crystal & symmetry & method & V/N [Å³ per atom] \\
\hline
indium molybdenum sulfide (In2MoS2) & P-6m2 & r²SCAN+rVV10 & 21.2 \\
Li2PbO2 & P-3m1 & DFT (PBE) & 12.5 \\
rubidium tribromide & P21 & DFT (r2SCAN) & 37.5 \\
barium tantalum tungsten oxide (Ba4Ta2WO12) & R-3m & DFT (r2SCAN) & 14.4 \\
Th-Mn-Al compound ThMn2Al3 & P6/mmm & DFT (PBE) & 17.7 \\
cesium rubidium potassium chloride (Cs2RbKCl4) & P4/mmm & r²SCAN+rVV10 & 31.3 \\
Ti2SeS & P-6m2 & DFT (r2SCAN) & 15.9 \\
Y-Co-Ga compound Y2CoGa8 & P4/mmm & DFT (r2SCAN) & 17.7 \\